Simulation summary

Re8Cu3Al8 in I4/mmm, no spin / DFT-r2SCAN / calculated band gap: 0.00 eV